Calculated properties

1. Ga6TeSe2S3 in #156: rev-vdW-DF2 calculated band gap E_g 0.00 eV
2. K2OsO2F4 in C2/m: r²SCAN (remark: doubtful: two programs disagree under PBEsol) ΔH_f -2.21 eV per atom
3. MgHfN2 in #156, -0.5% biaxial strain in the (11-20) plane: r²SCANh calculated minimum vertical band gap 4.413 eV
4. ordered Ba0.25Sr0.75PtTe in #12, +1% uniaxial strain along [010], other dimensions held: PBEsol strain energy per atom 1.141 meV/atom, axial stress under uniaxial loading (tensile positive) 1.396 GPa